First-principles data

| Formula | Space group | Method | Result | experiment |
|---|---|---|---|---|
| LaCuO2 | P63/mmc | PBEsol | B_0 110 GPa | LaCuO2 (delafossite, rhombohedral, R-3m): bulk modulus 154 GPa (powder, high-pressure XRD) |
| TlLa8Ga3N12 | No. 2 | r²SCAN+rVV10 | average volume per atom 15.9 Å^3/atom | - |